Simulation summary

Tl$_{3}$PbI$_{5}$ (P2$_{1}$2$_{1}$2$_{1}$, No. 19)
functional: r2SCAN+rVV10
nearest neighbours (Pb–I): 3.15 Å
nearest neighbours (Tl–I): 3.41 Å

RbAg$_{2}$AsSe$_{4}$ (I222, No. 23)
functional: r2SCAN+rVV10
nearest neighbours (As–Se): 2.34 Å
nearest neighbours (Ag–Se): 2.56 Å
nearest neighbours (Rb–Se): 3.41 Å

TiNi$_{10}$B$_{3}$ (Fm-3m, No. 225)
functional: r2SCAN
nearest neighbours (Ni–B): 2.03 Å
nearest neighbours (Ti–Ni): 2.38 Å

NaMgCoH6 (F-43m)
functional: r2SCAN
nearest neighbours (Co–H): 1.52 Å
nearest neighbours (Mg–H): 2.32 Å
nearest neighbours (Na–H): 2.32 Å

LiMgAlH6 (P42nm)
functional: r2SCAN
nearest neighbours (Al–H): 1.73 Å
nearest neighbours (Li–H): 1.91 Å
nearest neighbours (Mg–H): 1.91 Å

Zr$_{6}$MoRh (I4/mmm, No. 139)
functional: r2SCAN
nearest neighbours (Zr–Mo): 2.85 Å
nearest neighbours (Zr–Rh): 2.85 Å
nearest neighbours (Zr–Zr): 3.09 Å

CsGaThS$_{4}$ (P2$_{1}$/m, No. 11)
functional: r2SCAN+rVV10
nearest neighbours (Ga–S): 2.23 Å
nearest neighbours (Th–S): 2.78 Å
nearest neighbours (Cs–S): 3.39 Å

MgScHf$_{2}$N$_{4}$ (Imma, No. 74)
functional: r2SCAN
nearest neighbours (Hf–N): 2.22 Å
nearest neighbours (Sc–N): 2.26 Å
nearest neighbours (Mg–N): 2.27 Å

Ta8Sn (I4/mmm)
functional: r2SCAN
nearest neighbours (Ta–Ta): 2.79 Å
nearest neighbours (Ta–Sn): 2.93 Å

ScGaSi (C2/m, No. 12)
functional: r2SCAN
nearest neighbours (Si–Si): 2.43 Å
nearest neighbours (Ga–Si): 2.53 Å
nearest neighbours (Sc–Si): 2.78 Å

Rh$_{2}$CuSi (Fm-3m, No. 225)
functional: r2SCAN
nearest neighbours (Rh–Cu): 2.53 Å
nearest neighbours (Rh–Si): 2.53 Å

CoNi$_{14}$In (Amm2, No. 38)
functional: r2SCAN
nearest neighbours (Ni–Ni): 2.43 Å
nearest neighbours (Co–Ni): 2.48 Å
nearest neighbours (Ni–In): 2.50 Å